Relaxed structures from a DFT study of the ligand transfer F* + Ga(NMe2)3 → NMe2* + GaF(NMe2)2, which hands NMe2 to a top In atom (originally bonded to 3 O and 3 F) on fluorinated bixbyite In2O3(111), with 3.4 F per nm²

They can include metastable forms and reference structures, such as a clean host or a free molecule. Learned potentials proposed many of the starting structures, and made any amorphous part.

A slab (C6F12GaH18In48N3O66), relaxed in r2SCAN+rVV10 with the first 43 atoms held:
154
Lattice="14.3236 0 0 -7.1618 12.4046 0 0 0 27.5" pbc="T T F"
F 4.151 0.143 6.001
F 12.12 3.526 6
F 5.206 8.733 6
F -0.077 6.39 6.285
F 1.662 9.144 6.285
F -1.592 9.274 6.285
O 3.451 6.006 6.653
O -3.689 6.41 6.653
O 0.23 12.391 6.653
O 8.844 3.03 6.839
O 5.36 3.228 6.839
O 7.274 6.145 6.839
O 10.521 0.148 6.889
O 2.026 3.216 6.889
O 8.93 9.039 6.889
In -1.907 5.341 7.19
In 3.485 8.084 7.189
In -1.586 11.382 7.19
In 3.672 1.929 7.34
In 7.034 1.99 7.258
In 10.812 2.217 7.339
In 9.079 5.097 7.258
In 5.366 5.315 7.258
In 6.993 8.256 7.339
In -0.003 8.269 7.433
In 1.715 5.209 7.535
In -3.512 8.311 7.535
In 1.789 11.287 7.535
In 0.351 2.24 7.654
In -5.401 10.977 7.653
In 5.042 11.591 7.654
O 1.878 0.639 7.798
O 12.827 1.309 7.797
O 6.772 10.455 7.797
O -0.246 4.362 8.107
O 3.502 10.012 8.106
O -3.265 10.432 8.107
O 5.278 0.785 8.201
O 11.001 4.179 8.202
O 5.2 7.438 8.201
O -1.668 7.31 8.318
O 1.661 7.307 8.317
O -0.001 10.191 8.318
O 7.34 2.214 9.341
O 5.466 4.945 9.318
O 8.725 5.177 9.338
O 3.477 2.348 9.519
O 7.458 8.203 9.529
O 10.541 1.829 9.574
O 1.932 4.887 9.704
O -3.915 8.272 9.7
O 1.965 11.649 9.738
O 0.298 2.027 9.826
O -5.564 11.142 9.819
O 5.252 11.648 9.833
In 2.067 0.871 10.125
In 12.549 1.353 10.128
In 6.88 10.181 10.129
In 5.425 1.292 10.201
In 10.493 4.023 10.209
In 5.58 7.055 10.202
In 0.01 4.148 10.303
In -3.589 10.328 10.287
In 3.559 10.312 10.335
In 7.164 4.105 10.359
In 3.82 4.227 10.438
In 1.789 6.953 10.483
In 8.902 6.962 10.459
In -2.064 7.388 10.461
In 0.281 10.503 10.515
In 8.756 1.172 10.581
O -0.288 6.256 10.784
O -1.608 9.538 10.751
O -1.914 3.399 10.922
O 1.885 9.033 10.862
O 5.199 9.036 10.904
O -3.26 12.373 10.91
O 10.841 5.908 11.122
O 3.769 6.414 11.091
O 6.873 0.094 11.18
O 5.567 3.061 11.346
O 8.894 3.26 11.402
O 7.005 6.007 11.378
O 1.676 0.994 12.265
O 12.713 0.974 12.271
O 7.203 10.469 12.261
O 0.267 3.944 12.511
O 3.319 4.097 12.451
O 9.029 7.448 12.466
O -3.916 10.193 12.454
O 3.649 10.666 12.514
O 9.088 0.746 12.69
O 1.502 6.968 12.839
O -1.881 7.625 12.781
O 0.328 10.293 12.796
In -1.796 9.69 12.915
In -0.339 6.049 12.96
In -1.675 3.091 13.08
In 5.393 9.403 13.063
In -7.107 12.398 13.128
In -3.709 12.358 13.065
In 2.063 9.108 13.152
In 3.518 6.072 13.282
In 10.658 6.336 13.31
In 7.173 0.059 13.411
In 10.992 0.197 13.37
In 5.193 3.219 13.419
In 8.755 9.283 13.413
In 1.9 2.942 13.453
In 8.963 2.956 13.481
In 7.285 6.282 13.456
O 3.869 8.111 13.66
O 6.996 2.219 13.806
O -1.997 5.076 13.767
O -1.902 11.591 13.754
O 8.972 5.047 13.894
O 5.46 5.267 13.88
O 3.663 1.853 14.004
O 10.93 2.276 13.965
O 6.948 8.312 14.009
F 0.09 1.885 14.318
F -5.499 11.43 14.3
F 5.655 11.496 14.288
F -4.093 8.159 14.621
F 2.194 4.752 14.66
H -0.222 7.855 15.122
F 3.137 11.57 15.135
H -0.615 9.594 15.17
N 1.444 9.156 15.399
C 0.026 8.816 15.591
H 9.262 1.284 15.74
N 0.47 12.305 15.737
H 1.991 7.139 15.761
H 7.651 1.999 16.026
H 3.298 8.309 15.982
H 5.681 0.654 16.085
C 2.235 8.14 16.136
C 8.294 1.141 16.226
Ga 1.734 10.914 16.199
H -1.362 11.31 16.188
C -0.843 12.235 16.421
H -0.225 8.722 16.655
H 2.008 8.179 17.206
H 4.239 10.13 17.207
H 8.478 1.084 17.305
H -0.72 12.324 17.506
N 2.37 10.798 17.916
C 3.786 10.551 18.107
H 4.341 11.472 18.345
H 3.954 9.843 18.931
H 0.694 11.558 18.929
C 1.767 11.421 19.069
H 9.367 0 19.309
H 1.896 10.791 19.961

A slab (C6F12GaH18In48N3O66), relaxed in r2SCAN+rVV10 with the first 43 atoms held:
154
Lattice="14.3236 0 0 -7.1618 12.4046 0 0 0 27.5" pbc="T T F"
F 4.151 0.143 6.001
F 12.12 3.526 6
F 5.206 8.733 6
F -0.077 6.39 6.285
F 1.662 9.144 6.285
F -1.592 9.274 6.285
O 3.451 6.006 6.653
O -3.689 6.41 6.653
O 0.23 12.391 6.653
O 8.844 3.03 6.839
O 5.36 3.228 6.839
O 7.274 6.145 6.839
O 10.521 0.148 6.889
O 2.026 3.216 6.889
O 8.93 9.039 6.889
In -1.907 5.341 7.19
In 3.485 8.084 7.189
In -1.586 11.382 7.19
In 3.672 1.929 7.34
In 7.034 1.99 7.258
In 10.812 2.217 7.339
In 9.079 5.097 7.258
In 5.366 5.315 7.258
In 6.993 8.256 7.339
In -0.003 8.269 7.433
In 1.715 5.209 7.535
In -3.512 8.311 7.535
In 1.789 11.287 7.535
In 0.351 2.24 7.654
In -5.401 10.977 7.653
In 5.042 11.591 7.654
O 1.878 0.639 7.798
O 12.827 1.309 7.797
O 6.772 10.455 7.797
O -0.246 4.362 8.107
O 3.502 10.012 8.106
O -3.265 10.432 8.107
O 5.278 0.785 8.201
O 11.001 4.179 8.202
O 5.2 7.438 8.201
O -1.668 7.31 8.318
O 1.661 7.307 8.317
O -0.001 10.191 8.318
O 7.341 2.221 9.339
O 5.463 4.94 9.321
O 8.725 5.179 9.34
O 3.478 2.354 9.521
O 7.45 8.2 9.53
O 10.544 1.832 9.571
O 1.934 4.886 9.704
O -3.919 8.272 9.698
O 1.971 11.648 9.741
O 0.293 2.021 9.83
O -5.559 11.142 9.814
O 5.253 11.649 9.838
In 2.068 0.871 10.121
In 6.883 10.178 10.119
In 5.413 1.308 10.19
In 12.54 1.346 10.156
In 10.491 4.024 10.21
In 5.574 7.061 10.203
In 0.011 4.149 10.3
In -3.586 10.329 10.29
In 7.162 4.109 10.361
In 3.822 4.229 10.448
In 3.562 10.338 10.361
In 1.793 6.951 10.483
In 8.901 6.963 10.46
In -2.066 7.389 10.463
In 0.284 10.479 10.499
In 8.771 1.176 10.575
O -1.614 9.534 10.748
O -0.286 6.259 10.785
O -1.911 3.397 10.915
O 1.91 9.032 10.857
O 5.187 9.05 10.908
O -3.26 12.377 10.913
O 6.872 0.089 11.112
O 10.844 5.906 11.124
O 3.771 6.411 11.092
O 5.581 3.052 11.371
O 8.886 3.259 11.401
O 6.999 6.013 11.379
O 7.225 10.455 12.232
O 1.67 0.999 12.255
O 12.659 0.954 12.315
O 0.268 3.946 12.508
O 3.323 4.095 12.457
O 9.031 7.449 12.463
O -3.91 10.194 12.459
O 3.628 10.681 12.605
O 9.079 0.738 12.696
O 1.505 6.976 12.842
O -1.881 7.629 12.786
O 0.321 10.286 12.75
In -1.792 9.692 12.925
In -0.337 6.057 12.964
In -1.676 3.097 13.066
In 2.074 9.11 13.137
In 5.404 9.397 13.058
In -7.119 12.394 13.083
In -3.72 12.357 13.072
In 7.116 0.082 13.272
In 3.524 6.064 13.285
In 10.658 6.335 13.315
In 5.199 3.204 13.45
In 8.759 9.282 13.411
In 1.895 2.944 13.45
In 8.94 2.966 13.483
In 7.283 6.286 13.459
In 10.938 0.203 13.554
O 3.885 8.095 13.653
O -1.901 11.607 13.746
O -1.989 5.084 13.769
O 7.003 2.183 13.864
O 10.911 2.351 13.924
O 8.963 5.055 13.894
O 5.466 5.254 13.887
O 3.648 1.854 14.001
O 6.955 8.314 14.017
F 0.075 1.876 14.312
F -5.513 11.438 14.284
F 5.721 11.388 14.252
F -4.102 8.149 14.623
F 2.19 4.759 14.658
H -0.121 7.994 15.106
H -0.479 9.748 15.212
F 0.525 11.987 15.3
N 1.579 9.247 15.391
C 0.145 8.938 15.599
H 2.129 7.23 15.778
N 3.316 12.175 15.787
H 9.141 1.425 15.928
H 3.419 8.405 16.041
C 2.35 8.236 16.153
Ga 1.801 11.002 16.206
H 10.835 1.811 16.29
H 4.781 10.7 16.267
C 10.053 1.061 16.404
H 5.328 12.362 16.48
C 4.472 11.693 16.587
H -0.079 8.836 16.666
H 2.067 8.265 17.211
H 9.839 0.912 17.468
H 4.196 11.662 17.646
H -0.413 12.174 17.595
N 1.267 10.966 17.973
C 0.231 11.875 18.423
H 2.91 9.871 18.708
H 7.798 0.387 18.884
C 2.136 10.56 19.054
H -0.399 11.388 19.18
H 2.643 11.409 19.545
H 1.563 10.042 19.837

A slab (C2F11H6In48NO66), relaxed in r2SCAN+rVV10 with the first 43 atoms held:
134
Lattice="14.3236 0 0 -7.1618 12.4046 0 0 0 27.5" pbc="T T F"
F 4.151 0.143 6.001
F 12.12 3.526 6
F 5.206 8.733 6
F -0.077 6.39 6.285
F 1.662 9.144 6.285
F -1.592 9.274 6.285
O 3.451 6.006 6.653
O -3.689 6.41 6.653
O 0.23 12.391 6.653
O 8.844 3.03 6.839
O 5.36 3.228 6.839
O 7.274 6.145 6.839
O 10.521 0.148 6.889
O 2.026 3.216 6.889
O 8.93 9.039 6.889
In -1.907 5.341 7.19
In 3.485 8.084 7.189
In -1.586 11.382 7.19
In 3.672 1.929 7.34
In 7.034 1.99 7.258
In 10.812 2.217 7.339
In 9.079 5.097 7.258
In 5.366 5.315 7.258
In 6.993 8.256 7.339
In -0.003 8.269 7.433
In 1.715 5.209 7.535
In -3.512 8.311 7.535
In 1.789 11.287 7.535
In 0.351 2.24 7.654
In -5.401 10.977 7.653
In 5.042 11.591 7.654
O 1.878 0.639 7.798
O 12.827 1.309 7.797
O 6.772 10.455 7.797
O -0.246 4.362 8.107
O 3.502 10.012 8.106
O -3.265 10.432 8.107
O 5.278 0.785 8.201
O 11.001 4.179 8.202
O 5.2 7.438 8.201
O -1.668 7.31 8.318
O 1.661 7.307 8.317
O -0.001 10.191 8.318
O 7.321 2.228 9.337
O 5.455 4.945 9.328
O 8.726 5.179 9.344
O 10.566 1.816 9.589
O 3.458 2.34 9.553
O 7.446 8.237 9.564
O 1.949 4.885 9.688
O -3.911 8.271 9.694
O 1.959 11.655 9.717
O 0.309 2.033 9.833
O -5.566 11.147 9.846
O 5.264 11.65 9.847
In 2.027 0.865 10.226
In 5.373 1.317 10.19
In 12.59 1.341 10.166
In 10.497 4.02 10.216
In 5.581 7.079 10.213
In 6.9 10.217 10.242
In 0.002 4.163 10.285
In -3.572 10.332 10.289
In 3.574 10.314 10.28
In 7.161 4.115 10.367
In 0.27 10.483 10.447
In 8.753 1.185 10.522
In 3.824 4.232 10.453
In 1.782 6.922 10.456
In 8.9 6.973 10.461
In -2.07 7.392 10.463
O -0.294 6.276 10.757
O 1.863 9.026 10.764
O -1.58 9.533 10.771
O -1.915 3.378 10.928
O 5.204 9.057 10.965
O -3.283 12.391 10.96
O 6.842 0.057 11.08
O 10.84 5.906 11.126
O 3.766 6.455 11.12
O 5.603 3.041 11.39
O 8.884 3.237 11.402
O 6.996 6.008 11.378
O 12.809 0.948 12.344
O 1.596 0.94 12.42
O 0.309 4.025 12.418
O -3.86 10.119 12.398
O 7.162 10.556 12.446
O 3.531 10.683 12.417
O 3.34 4.115 12.454
O 9.02 7.44 12.471
O 9.024 0.706 12.659
O 1.493 6.999 12.808
O -1.867 7.612 12.797
In -0.341 6.052 12.948
In 2.081 9.092 12.929
O 0.357 10.266 12.896
In -1.796 9.667 12.952
In -1.652 3.104 13.085
In 5.358 9.42 13.127
In -3.726 12.334 13.117
In 7.074 0.087 13.198
In 10.987 0.239 13.176
In 3.502 6.089 13.316
In 10.652 6.324 13.32
In 1.891 2.965 13.414
In 8.771 9.274 13.429
In 8.934 2.952 13.493
In 5.194 3.213 13.462
In 7.278 6.282 13.459
In 0.024 0.01 13.593
O -2.001 5.069 13.758
O 3.769 8.177 13.754
O -1.867 11.594 13.776
O 7.003 2.133 13.89
O 10.891 2.254 13.88
O 8.952 5.031 13.883
O 5.45 5.269 13.889
O 3.662 1.867 13.992
O 6.925 8.289 14.005
F -0.023 2.315 14.32
F 5.099 11.347 14.324
F -5.065 11.171 14.39
F 2.19 4.799 14.624
F -4.093 8.092 14.625
N -7.089 12.333 15.72
H 6.466 10.363 15.803
H 1.072 1.746 16.097
H 2.044 0.294 16.443
C 7.117 11.037 16.354
C 1.029 0.722 16.46
H 8.092 10.543 16.489
H 6.691 11.163 17.36
H 0.722 0.758 17.514

A slab (C2F11H6In48NO66, net moment 1 μB), relaxed in r2SCAN+rVV10 with the first 43 atoms held:
134
Lattice="14.3236 0 0 -7.1618 12.4046 0 0 0 27.5" pbc="T T F"
F 4.151 0.143 6.001
F 12.12 3.526 6
F 5.206 8.733 6
F -0.077 6.39 6.285
F 1.662 9.144 6.285
F -1.592 9.274 6.285
O 3.451 6.006 6.653
O -3.689 6.41 6.653
O 0.23 12.391 6.653
O 8.844 3.03 6.839
O 5.36 3.228 6.839
O 7.274 6.145 6.839
O 10.521 0.148 6.889
O 2.026 3.216 6.889
O 8.93 9.039 6.889
In -1.907 5.341 7.19
In 3.485 8.084 7.189
In -1.586 11.382 7.19
In 3.672 1.929 7.34
In 7.034 1.99 7.258
In 10.812 2.217 7.339
In 9.079 5.097 7.258
In 5.366 5.315 7.258
In 6.993 8.256 7.339
In -0.003 8.269 7.433
In 1.715 5.209 7.535
In -3.512 8.311 7.535
In 1.789 11.287 7.535
In 0.351 2.24 7.654
In -5.401 10.977 7.653
In 5.042 11.591 7.654
O 1.878 0.639 7.798
O 12.827 1.309 7.797
O 6.772 10.455 7.797
O -0.246 4.362 8.107
O 3.502 10.012 8.106
O -3.265 10.432 8.107
O 5.278 0.785 8.201
O 11.001 4.179 8.202
O 5.2 7.438 8.201
O -1.668 7.31 8.318
O 1.661 7.307 8.317
O -0.001 10.191 8.318
O 7.318 2.229 9.344
O 5.455 4.945 9.334
O 8.724 5.177 9.349
O 10.557 1.823 9.585
O 3.464 2.343 9.553
O 7.445 8.229 9.564
O 1.946 4.886 9.7
O -3.911 8.273 9.704
O 1.963 11.652 9.731
O 0.31 2.036 9.836
O -5.565 11.142 9.85
O 5.26 11.65 9.849
In 12.581 1.352 10.134
In 2.036 0.864 10.19
In 5.381 1.317 10.189
In 10.492 4.025 10.213
In 5.578 7.071 10.21
In 6.892 10.21 10.204
In 0.001 4.164 10.289
In -3.569 10.331 10.291
In 3.574 10.316 10.289
In 7.159 4.115 10.376
In 0.268 10.482 10.446
In 8.751 1.187 10.524
In 3.824 4.232 10.457
In 1.785 6.926 10.457
In 8.9 6.97 10.462
In -2.068 7.387 10.463
O -0.289 6.273 10.779
O 1.869 9.032 10.792
O -1.582 9.529 10.791
O -1.917 3.389 10.925
O 5.203 9.053 10.962
O -3.279 12.39 10.954
O 6.841 0.053 11.092
O 10.84 5.907 11.137
O 3.765 6.455 11.132
O 5.601 3.037 11.403
O 8.885 3.241 11.414
O 6.992 6.01 11.391
O 12.784 0.965 12.306
O 1.611 0.947 12.397
O -3.866 10.144 12.425
O 7.161 10.542 12.428
O 0.289 4 12.453
O 3.344 4.111 12.465
O 9.014 7.434 12.477
O 3.575 10.674 12.473
O 9.025 0.712 12.663
O 1.497 6.989 12.836
O -1.878 7.609 12.819
O 0.361 10.268 12.927
In -0.345 6.054 12.965
In 2.08 9.086 12.954
In -1.788 9.665 12.969
In -1.669 3.11 13.075
In 5.356 9.4 13.112
In -3.708 12.341 13.1
In 7.077 0.083 13.21
In 10.981 0.247 13.178
In 3.503 6.086 13.325
In 10.65 6.32 13.326
In 0.015 0.013 13.441
In 1.891 2.967 13.41
In 8.777 9.268 13.414
In 8.931 2.954 13.503
In 5.193 3.208 13.474
In 7.275 6.282 13.469
O -2.001 5.065 13.782
O 3.774 8.171 13.78
O -1.871 11.595 13.798
O 6.999 2.129 13.912
O 10.897 2.249 13.913
O 8.952 5.035 13.906
O 5.447 5.268 13.912
O 3.64 1.861 14.028
O 6.931 8.308 14.033
F -0.032 2.172 14.324
F 5.235 11.465 14.349
F -5.163 11.235 14.379
F -4.116 8.116 14.643
F 2.18 4.766 14.65
H 6.811 10.236 15.722
N -6.907 12.251 15.714
H 1.885 1.112 15.971
C 7.136 11.021 16.402
C 0.97 0.816 16.5
H 0.362 1.719 16.599
H 8.019 10.688 16.956
H 6.333 11.197 17.131
H 1.236 0.43 17.485

A molecule (C4FGaH12N2), relaxed in r2SCAN+rVV10:
20
C4FGaH12N2
F -2.522 -0.281 -0.4
Ga -0.795 -0.089 -0.121
N 0.048 -1.65 0.147
C -0.643 -2.907 -0.054
C 1.44 -1.807 0.499
H -1.689 -2.731 -0.303
H -0.606 -3.524 0.853
H -0.187 -3.488 -0.868
H 1.907 -0.844 0.704
H 2.011 -2.297 -0.303
H 1.548 -2.425 1.401
N -0.271 1.625 -0.146
C 1.093 2.094 -0.052
C -1.239 2.693 -0.287
H 1.242 2.727 0.834
H 1.366 2.693 -0.932
H 1.794 1.262 0.008
H -1.206 3.375 0.573
H -2.247 2.286 -0.362
H -1.042 3.289 -1.189
